DFT results

compound  symmetry  system  functional  remark  result
Si  -  Zn_Si–Cr_i complex  r2SCAN meta-GGA  -  binding energy for Zn_Si⁰ + Cr_i¹⁺ -> (Zn_Si–Cr_i)¹⁺ (positive means attraction) 1.59 eV; binding energy for Zn_Si¹⁻ + Cr_i¹⁺ -> (Zn_Si–Cr_i)⁰ (positive means attraction) 1.47 eV; binding energy for Zn_Si²⁻ + Cr_i¹⁺ -> (Zn_Si–Cr_i)¹⁻ (positive means attraction) 1.27 eV
monoclinic BeP2  C2/c  Se_P, site 8f at 0.17 0.06 0.92, in the growth that favours it most  r²SCAN with HSE06 band edges  -  defect formation energy with EF halfway between the VBM and CBM 1.54 eV
monoclinic Al2La4O9  P2_1/c  v_Al, site 4e at 0.15 0.19 0.62, in the growth that favours it most  r²SCAN with HSE06 band edges  -  defect formation energy of the +3 charge state for EF at the valence band edge -0.04 eV; defect formation energy of the +2 charge state for EF at the valence band edge 0.95 eV; defect formation energy of the +1 charge state for EF at the valence band edge 2.34 eV; defect formation energy of the 0 charge state for EF at the valence band edge 4.01 eV; defect formation energy of the -1 charge state for EF at the valence band edge 6.01 eV; defect formation energy of the -2 charge state for EF at the valence band edge 8.56 eV
monoclinic MnO4Ta (011) surface  P2/c  O termination above Mn, from the bulk band edges  r²SCAN+U  -  valence band maximum below the vacuum level 6.00 eV
monoclinic InSe3Si  C2/m  v_Se, site 4i at 0.31 0 0.39  r²SCAN+rVV10 with HSE06 band edges  further charges may be stable; From another starting structure this defect rearranged the whole cell, so a lower form exists, its energies are upper limits, and its levels may be wrong  N_unpaired (q = +2) 0.00; N_unpaired (q = +1) 1; N_unpaired (q = 0) 0.00
trigonal Ca2MgO3  P-3m1  La_Ca, in the growth that favours it most  r²SCAN with HSE06 band edges  further charges may be stable  defect formation energy of the +1 charge state for EF at the valence band edge -3.20 eV
La2Au4Zn3Al  P-4m2  (001) surface, ending in Zn over 2 Au  r2SCAN meta-GGA  -  electron work function 4.20 eV
La10S19  P42/n  (100) surface, ending in S over La2S2  r2SCAN meta-GGA  -  isotropic part of the surface stress tensor (positive for tension) 0.4 N/m
Sc2TeO6  P42/mnm  Te on Sc's site, in the growth that favours it most  r²SCAN with HSE06 band edges  further charges may be stable  defect formation energy of the +3 charge state for EF at the valence band edge -4.63 eV; defect formation energy of the +2 charge state for EF at the valence band edge -2.63 eV; defect formation energy of the +1 charge state for EF at the valence band edge -1.10 eV
Zr5Sb3  Pnma  (010) surface, ending in Sb over Zr  r2SCAN meta-GGA  -  isotropic part of the surface stress tensor (positive for tension) 1.6 N/m
orthorhombic CuO2Rb (100) surface  Cmcm  CuO2Rb termination above CuO2Rb  r2SCAN meta-GGA  -  Δz of surface Cu (positive away from the slab center) -0.18 Å; Δz of surface O (positive away from the slab center) -0.21 Å; Δz of surface Rb (positive away from the slab center) 0.00 Å
Ca10V3O12(PO4)3F2  P-6  (10-11) surface, ending in O over half a plane of Ca, O, O and CaVO, from the bulk band edges  r2SCAN meta-GGA  -  CBM depth below vacuum 2.50 eV